Task: estimate the r2SCAN+rVV10 result for Rb2PaCl4F2 (C2/m).
Answer: site moments (Pa) 0.76 μB

Task: estimate the r2SCAN+rVV10 result for C17H21NO (P-1, triclinic).
Answer: volume 8 Å³/atom